Relaxed structures from a DFT study of the etch step *OH + *OH → *O + H2O(g) (H2O forming from OH and a neighbouring OH; once the site has reacted with 2 HF) on bare tetragonal SrTiO3(001), SrO-ended

They can include metastable forms and reference structures, such as a clean host or a free molecule. Learned potentials proposed many of the starting structures, and made any amorphous part.

A slab (F2O55Sr24Ti16), relaxed in r2SCAN+rVV10 with the first 40 atoms held:
97
Lattice="11.0046 0 0 0 11.0046 0 0 0 22.5" pbc="T T F"
O 5.495 0.001 6
O 10.998 0.001 6
O 2.754 2.752 6
O 8.257 2.752 6
O 5.495 5.503 6
O 10.998 5.503 6
O 2.754 8.255 6
O 8.257 8.255 6
Sr 2.751 0.003 6.193
Sr 8.253 0.003 6.193
Sr 5.499 2.754 6.193
Sr 11.001 2.754 6.193
Sr 2.751 5.505 6.193
Sr 8.253 5.505 6.193
Sr 5.499 8.256 6.193
Sr 11.001 8.256 6.193
Ti 5.501 0.002 7.918
Ti 11.003 0.002 7.918
Ti 2.749 2.753 7.918
Ti 8.252 2.753 7.918
Ti 5.501 5.505 7.918
Ti 11.003 5.505 7.918
Ti 2.749 8.256 7.918
Ti 8.252 8.256 7.918
O 4.061 1.313 7.957
O 9.564 1.313 7.957
O 1.31 1.441 7.95
O 6.812 1.441 7.95
O 4.188 4.064 7.958
O 9.69 4.064 7.958
O 1.437 4.192 7.951
O 6.939 4.192 7.951
O 4.061 6.816 7.957
O 9.564 6.816 7.957
O 1.31 6.943 7.95
O 6.812 6.943 7.95
O 4.188 9.567 7.958
O 9.69 9.567 7.958
O 1.437 9.694 7.951
O 6.939 9.694 7.951
O 8.282 2.725 9.924
O 2.754 2.761 9.904
Sr 5.506 2.757 9.92
Sr 10.995 2.833 9.931
Sr 2.747 5.516 9.923
O 5.475 5.471 9.892
Sr 8.258 5.489 9.921
O 10.997 5.506 9.912
Sr 0.004 8.192 9.935
O 2.71 8.298 9.926
Sr 5.488 8.258 9.93
O 8.299 8.307 9.923
Sr 2.83 11.001 9.917
O 5.505 11.002 9.912
Sr 8.19 11.001 9.939
O 10.96 10.944 9.958
Ti 0.008 0.018 11.773
O 1.459 1.287 11.806
O 6.942 6.778 11.752
Ti 5.519 0.001 11.948
O 6.96 1.294 11.889
O 4.208 1.451 11.873
Ti 2.75 2.768 11.894
O 6.805 4.04 11.863
O 1.303 4.058 11.874
O 4.051 4.196 11.87
O 9.562 4.199 11.889
Ti 5.5 5.518 11.879
O 1.462 6.796 11.867
O 4.194 6.952 11.85
O 9.714 6.969 11.894
Ti 8.233 8.25 11.94
O 6.795 9.551 11.878
O 4.043 9.711 11.889
O 9.742 1.438 11.965
Ti 8.251 2.739 11.952
Ti 10.994 5.542 11.956
Ti 2.721 8.265 11.968
O 1.263 9.576 12.029
O 9.571 9.739 12.106
Sr 2.8 0.058 13.644
Sr 5.496 2.774 13.638
Sr 2.76 5.518 13.642
Sr 8.191 5.493 13.644
Sr 0.027 2.824 13.661
Sr 5.483 8.223 13.66
O 5.493 0.011 13.846
O 2.741 2.738 13.812
O 8.225 2.774 13.845
O 0.016 5.496 13.846
O 5.512 5.513 13.801
O 8.058 8.046 13.77
O 2.808 8.201 13.847
F 0.299 0.321 13.936
Sr 10.85 8.313 13.86
Sr 8.246 10.954 13.86
F 9.668 9.749 15.335
